Calculated properties

(010)-oriented CdMg2Te3 surface (space group Cc), slab thickness = 6.8 Å; PET-OMat-S (machine-learned potential); surface energy: 0.27 J/m²
L12 Pt3V, aluminum substitutional on platinum (Al_{Pt}), substituted fraction x = 1/24; r²SCAN+D3(BJ)-ATM (remark: doubtful: it includes the strain energy of another functional's geometry); substitution energy: -1.29 eV
C2Hf2MoN2Ti (space group C2); r²SCAN; cell volume per atom: 11.1 A^3/atom
Cl3CrRb (space group C2/c), antimony substitutional on chromium (SbCr) (site 2 of 2), substituted fraction x = 1/8; DD-PBE0 (remark: not the ground state); theoretical widest band gap in the vicinity of the Fermi level: 3.132 eV; theoretical energy of the lowest unoccupied state relative to the highest occupied state: 3.132 eV; net spin magnetisation per cell: 29 μ_B; largest local spin magnetic moment μ_spin: 3.613 μ_B